First-principles data

N replacing O (N_O) (site 1 of 3) in Mn3TeO8 (C2/m) (6.25% N-doped) was studied in HSE06 (remark: not the ground state), where its net spin moment of the cell equals 21 μB and its largest spin moment on one atom equals 3.473 μB.
Within rev-vdW-DF2, Ag substituting for Ge in GeHfO3 (R3m) (1 in 7) is found to have a net spin moment of the cell of 0.998 μB and a largest spin moment on one atom of 0.087 μB.
Within PBEsol+SOC, Ca substituting for Mo in 2H-MoSe2 (P63/mmc) (12.5% Ca) (remark: doubtful: the moment doesn't fit the electron count, so bands are partly filled on this k-mesh) is found to have a net spin moment of the cell of 1.671 μB, a largest spin moment on one atom of 0.334 μB and a largest orbital moment on one atom, in size of 0.010 μB.
Within r²SCAN+rVV10, Fe replacing Mo (Fe_Mo) in La2MoO5 (I4/m) (on 1 of 4 sublattice sites) is found to have a net spin moment of the cell of 2 μB and a largest spin moment on one atom of 1.523 μB.
Within optB88-vdW, the neutral La vacancy (V_La) (next to 6 Se) in ordered La2S0.5Se2.5 (Immm) (supercell of 30 atoms) (remark: doubtful: the moment doesn't fit the electron count, so bands are partly filled on this k-mesh) is found to have a net spin moment of the cell of 0.666 μB and a largest spin moment on one atom of 0.103 μB.
Mo replacing Ag (Mo_Ag) in Ag2CdGeS4 (Pmn21) (on 1 of 8 sublattice sites) was studied in BEEF-vdW, where its net spin moment of the cell equals 1 μB and its largest spin moment on one atom equals 0.627 μB.
The neutral Cl vacancy (V_Cl) (site 1 of 2) in BaZnCl4 (Pbcn) (supercell of 24 atoms) was studied in PBEsol, where its net spin moment of the cell equals 1 μB and its largest spin moment on one atom equals 0.214 μB.
Neutral interstitial Zn (Zn_i) in ordered Cd0.75Zn0.25S (R3m) (supercell of 32 atoms) was studied in LDA, where its net spin moment of the cell equals 0.000 μB and its largest spin moment on one atom equals 0.000 μB.
Rh replacing Ca (Rh_Ca) in dicalcium stannate (Pbam) (on 1 of 8 sublattice sites) was studied in PBEsol, where its net spin moment of the cell equals 3 μB and its largest spin moment on one atom equals 2.085 μB.
Within r²SCAN, a neutral Ni-on-Co antisite (next to 8 Co and 4 Fe) in Fe2Co5Ni (I4/mmm) (32-atom cell) is found to have a net spin moment of the cell of 59.73 μB and a largest spin moment on one atom of 2.924 μB.
Within vdW-DF2, N replacing O (N_O) (site 4 of 4) in UCu2P2O10 (C2/m) (on 1 of 20 sublattice sites) is found to have a net spin moment of the cell of 1.001 μB and a largest spin moment on one atom of 0.620 μB.
Pt replacing Ge (Pt_Ge) in GeBi2Te4 (R-3m) (on 1 of 4 sublattice sites) was studied in r²SCAN+rVV10, where its net spin moment of the cell equals 2 μB and its largest spin moment on one atom equals 0.592 μB.